1. CdSnPAs (space group I2_12_12_1), biaxial ε_∥ = -1%, (100) plane: N12 volume 26.1 Å³/atom
2. TiPd2O6 (space group P-31m), cell parameters taken from ZrPd2O6: AK13 (remark: doubtful) mean electronic relative permittivity 13.31, long-wavelength refractive index (mean over directions) 3.648